Simulation summary

* H-decorated O vacancy near the interface of amorphous ZrO₂ on amorphous Al₂O₃, 5.2 Å deep in a-Al₂O₃, measured from interface 1: HSE06 (remark: one site in one model; includes a wider rearrangement of the stack; its depth differs with its charge; not checked against measurements) binding energy versus interstitial H 4.7 Å into amorphous Al₂O₃, positive if bound, n-type limit with E_F at the a-ZrO₂ CBM 0.35 eV